amorphous oxide of In and Ga in the atomic ratio 3:1, nearest metal to an H on metal at an O vacancy holding one H (charge -1; with two electrons trapped on metals)
functional: HSE06 ΔSCF on r²SCAN geometries
remark: not checked against measurements; a learned potential made the glass; most sites may ionize in a larger cell; some sites aren't minima in HSE06; most sites are probably less stable than at charge +1
1σ spread of the In 3d core-level binding-energy shift over 7 sites where that atom is In: 0.39 eV